Calculated properties

Sc4Sn3 in I-43d by r²SCAN → volume 24 Å³/atom